Within PBEsol ΔSCF on r²SCAN+rVV10 geometries, a Cl atom (bonded to Al) of intact adsorbed AlCl on clean Cu(111) surface (coverage 1.14 per nm²) (remark: its lab check passed, but had no case like this) is found to have a core-level Cl 2p3/2 binding energy (from the Fermi level, calibrated to one measured line) of 199.05 eV.